1. (101) surface of α-cristobalite SiO₂ with 4.9 NH₂ groups per nm², gain peak (mostly the N-H stretch of weakly hydrogen-bonded NH bonded to two Si) in the infrared difference spectrum (after less before, reacting groups only, field normal to the surface, 20 cm-1 line width) of the step N-H* + SiMe3(NMe2) → N-SiMe3* + HNMe2, computational cell 1.6 nm² in area: r2SCAN+rVV10 (remark: not checked against measurements; one of several forms of this termination; the product may have lower forms) IR intensity gained per cell (single-line equivalent at equal height) 3.5 km/mol
2. H/Si(001)-(2×1) (fully covered apart from the reacting sites), gain peak (mostly the symmetric Si-H stretch of SiH3 bonded to Ge) in the infrared difference spectrum (after less before, reacting groups only, field normal to the surface, 20 cm-1 line width) of the step Si2H6(g) → SiH3* + SiH3* (at the two atoms of one dimer (bare Ge and bare Ge)), computational cell 2.4 nm² in area: r2SCAN+rVV10 (remark: not checked against measurements; this method's intensities are noisy on Si and Ge, and weak ones by twofold or more; the product may have lower forms) IR intensity gained per cell (single-line equivalent at equal height) 50 km/mol